Computed values

According to r2SCAN+rVV10 with dielectric-dependent hybrid r2SCAN band edges, a F-43m InSb(100)/P-4m2 HgCdTe2(001) [zincblende (100)] heterostructure (remark: not checked against measurements) has a valence offset (film less substrate) of 0.28 eV and a conduction offset (film less substrate) of -0.15 eV. At the r2SCAN+rVV10 level, the R-3m Sb(0001)/I41/a CaZnF4(001) interface shows a shortest distance across of 3.09 Å and an interface dipole of -0.02 eV. According to DFT-r2SCAN, NiAl on SiGe(110) has an interface energy of 1.06 J/m². At the DFT-r2SCAN level, ZrIr2 on O-terminated diamond(111) shows an interface energy of -2.95 J/m². At the r2SCAN+rVV10 level, Ti(0001) in contact with TiSi-terminated Ti5Si3(0001) shows a work of separation of 4.43 J/m², a work of adhesion (at most twice the metal's surface energy) of 4.43 J/m² and a spacing of 2.08 Å. At the r2SCAN+rVV10 with HSE06 band edges level, Zn(0001) in contact with YF3(111) shows an electron barrier of 3.99 eV. At the r2SCAN+rVV10 with HSE06 band edges level, monolayer PtSe2 on Cu3Au(111) (remark: this method failed a lab check: a barrier's change between two contacts, against spectra) shows an electron barrier of 0.837 eV and a hole barrier of 0.904 eV. At the r2SCAN with HSE06 band edges level, CoSi2 on SiGe(110) shows an electron barrier of 0.72 eV and a hole barrier of 0.31 eV. According to r2SCAN+rVV10 with HSE06 band edges, P21/m Nb2Se3(10-1) on F-43m TaRuSb(110) (remark: this method failed a lab check: a barrier's change between two metals on one substrate) has an electron barrier of 0.73 eV and a hole barrier of 0.52 eV. At the r2SCAN+rVV10 with HSE06 band edges level, F-43m CdSe(110) on F-43m NbRuSb(110) shows a valence offset (film less substrate) of -1.38 eV and a conduction offset (film less substrate) of -0.99 eV. According to r2SCAN+rVV10 with HSE06 band edges, a Fm-3m MgO(100)/R-3m CuCrO2(1-102) heterostructure has a valence offset (film less substrate) of -1.94 eV and a conduction offset (film less substrate) of 1.49 eV. According to r2SCAN+rVV10 with HSE06 band edges, a F-43m GaSb(110)/Imma Zn2SnO4(010) [spinel (110)] heterostructure has a valence offset (film less substrate) of 2.58 eV and a conduction offset (film less substrate) of 0.38 eV.